At the DFT-r2SCAN level, Pd2ThSi2(103) (I4/mmm) shows a surface energy of 1.43 J/m².